Simulation summary

When cubic double perovskite Ba2CaMoO6 is calculated with the study of doping limits (r2SCAN, against HSE06's band edges), the n-type Fermi-level limit below EC is -0.85 eV. We ran the study of doping limits (r2SCAN+rVV10, against HSE06's band edges) on AgIn2PSe2 (I-4m2) and found that its n-type Fermi-level limit below EC is -0.11 eV and its p-type pinning energy relative to the VBM is 0.44 eV. When MgGeAs2 (I-42d) is calculated with the study of doping limits (r2SCAN+rVV10, against HSE06's band edges), the n-type Fermi-level limit below EC is 0.17 eV, the p-type pinning energy relative to the VBM is 0.14 eV and the larger of the doping-limit offsets EC − E_lim(n) and E_lim(p) − EV is 0.17 eV. When BiCd2SbO6 (R3) is calculated with the study of doping limits (r2SCAN, against HSE06's band edges), the n-type Fermi-level limit below EC is 1.31 eV and the p-type pinning energy relative to the VBM is 0.93 eV. We ran the study of doping limits (r2SCAN, against HSE06's band edges) on scheelite-type O4PbW (I41/a, no. 88) and found that its n-type Fermi-level limit below EC is 0.81 eV and its p-type pinning energy relative to the VBM is 1.11 eV. When Mg2P2Zn (P3m1, no. 156) is calculated with the study of doping limits (r2SCAN, against HSE06's band edges), the n-type Fermi-level limit below EC is 0.35 eV and the p-type pinning energy relative to the VBM is -0.04 eV. We ran the study of doping limits (r2SCAN, against HSE06's band edges) on Ba2BrInO3 (P4/nmm, no. 129) and found that its n-type Fermi-level limit below EC is 0.30 eV and its p-type pinning energy relative to the VBM is 0.79 eV. We ran the study of doping limits (r2SCAN, against HSE06's band edges) on stannite Cu2ZnSiTe4 (I-42m) and found that its n-type Fermi-level limit below EC is 0.667 eV and its p-type pinning energy relative to the VBM is -0.11 eV. When Rb2Te5 (C2/m, no. 12) is calculated with the study of doping limits (r2SCAN+rVV10, against HSE06's band edges), the n-type Fermi-level limit below EC is 0.07 eV and the p-type pinning energy relative to the VBM is -0.47 eV. We ran the study of doping limits (r2SCAN, against HSE06's band edges) on wurtz-stannite Cu2MgSe4Si and found that its n-type Fermi-level limit below EC is 1.26 eV and its p-type pinning energy relative to the VBM is 0.09 eV. We ran the study of doping limits (r2SCAN, against HSE06's band edges) on CdCu2GeS2Te2 (C2, no. 5) and found that its n-type Fermi-level limit below EC is 0.41 eV and its p-type pinning energy relative to the VBM is 0.00 eV. When AlSiCN (P3m1) is calculated with the study of doping limits (r2SCAN, against HSE06's band edges), the n-type Fermi-level limit below EC is 0.734 eV and the p-type pinning energy relative to the VBM is 0.70 eV. We ran the study of doping limits (r2SCAN, against HSE06's band edges) on C2LaNaO6 (Pmc21, no. 26) and found that its n-type Fermi-level limit below EC is 2.48 eV and its p-type pinning energy relative to the VBM is 1.17 eV. We ran the study of doping limits (r2SCAN+rVV10, against HSE06's band edges) on RbS4Y (P4/nbm, no. 125) and found that its n-type Fermi-level limit below EC is 1.31 eV, its p-type pinning energy relative to the VBM is -1.40 eV and its minimum of the electron and hole doping limits is -1.40 eV. When α-CdP2 is calculated with the study of doping limits (r2SCAN, against HSE06's band edges), the n-type Fermi-level limit below EC is -0.05 eV and the p-type pinning energy relative to the VBM is -0.36 eV. When As4Si2Sr3 (C2/c, no. 15) is calculated with the study of doping limits (r2SCAN, against HSE06's band edges), the n-type Fermi-level limit below EC is -0.589 eV and the p-type pinning energy relative to the VBM is -0.20 eV. When Ba2GaPrS5 (Fmmm, no. 69) is calculated with the study of doping limits (r2SCAN, against HSE06's band edges), the n-type Fermi-level limit below EC is 1.05 eV and the p-type pinning energy relative to the VBM is 1.26 eV. We ran the study of doping limits (r2SCAN, against HSE06's band edges) on O9Sc2Se3 (P63/m, no. 176) and found that its n-type Fermi-level limit below EC is 1.55 eV. We ran the study of doping limits (r2SCAN, against HSE06's band edges) on La2O4Pd (Cmce, no. 64) and found that its n-type Fermi-level limit below EC is -0.45 eV. When LaO6SbSn (P312, no. 149) is calculated with the study of doping limits (r2SCAN, against HSE06's band edges), the n-type Fermi-level limit below EC is 0.79 eV and the p-type pinning energy relative to the VBM is 2.92 eV. We ran the study of doping limits (r2SCAN, against HSE06's band edges) on chalcopyrite AgInS2 and found that its n-type Fermi-level limit below EC is -0.18 eV, its p-type pinning energy relative to the VBM is 0.08 eV and its minimum of the electron and hole doping limits is -0.18 eV. When Cd4Ga5KS12 (P1, no. 1) is calculated with the study of doping limits (r2SCAN+rVV10, against HSE06's band edges), the n-type Fermi-level limit below EC is 0.52 eV and the p-type pinning energy relative to the VBM is 1.51 eV. We ran the study of doping limits (r2SCAN, against HSE06's band edges) on Cu2CdSnTe3S (Cm) and found that its n-type Fermi-level limit below EC is 0.19 eV, its p-type pinning energy relative to the VBM is 0.02 eV and its larger of the doping-limit offsets EC − E_lim(n) and E_lim(p) − EV is 0.19 eV. We ran the study of doping limits (r2SCAN+rVV10, against HSE06's band edges) on La2PbSe4 (I-42d, no. 122) and found that its n-type Fermi-level limit below EC is 0.68 eV and its p-type pinning energy relative to the VBM is 1.38 eV. When CdGaPS (R3m, no. 160) is calculated with the study of doping limits (r2SCAN, against HSE06's band edges), the n-type Fermi-level limit below EC is -0.088 eV and the p-type pinning energy relative to the VBM is 0.45 eV. We ran the study of doping limits (r2SCAN, against HSE06's band edges) on Cu2Ga2TeS3 (C2) and found that its n-type Fermi-level limit below EC is 0.63 eV and its p-type pinning energy relative to the VBM is -0.11 eV. When CuGa5Se8 (P-42m, no. 111) is calculated with the study of doping limits (r2SCAN, against HSE06's band edges), the n-type Fermi-level limit below EC is 0.377 eV and the p-type pinning energy relative to the VBM is 0.25 eV. When ordered CuIn0.5Ga0.5S2 (I-42m, no. 121) is calculated with the study of doping limits (r2SCAN+rVV10, against HSE06's band edges), the n-type Fermi-level limit below EC is 0.08 eV and the p-type pinning energy relative to the VBM is -0.27 eV. When Al14Ca12O33 (I-4, no. 82) is calculated with the study of doping limits (r2SCAN, against HSE06's band edges), the n-type Fermi-level limit below EC is -0.63 eV and the p-type pinning energy relative to the VBM is 1.19 eV. When LuNaTe2 (R-3m, no. 166) is calculated with the study of doping limits (r2SCAN+rVV10, against HSE06's band edges), the n-type Fermi-level limit below EC is -0.51 eV, the p-type pinning energy relative to the VBM is -0.26 eV and the larger of the doping-limit offsets EC − E_lim(n) and E_lim(p) − EV is -0.26 eV. We ran the study of doping limits (r2SCAN, against HSE06's band edges) on BaIn2Te4 (Cccm, no. 66) and found that its n-type Fermi-level limit below EC is -0.33 eV, its p-type pinning energy relative to the VBM is 0.28 eV and its minimum of the electron and hole doping limits is -0.33 eV. When Ca3MoO6 (R-3, no. 148) is calculated with the study of doping limits (r2SCAN+rVV10, against HSE06's band edges), the n-type Fermi-level limit below EC is -0.50 eV and the p-type pinning energy relative to the VBM is 1.47 eV.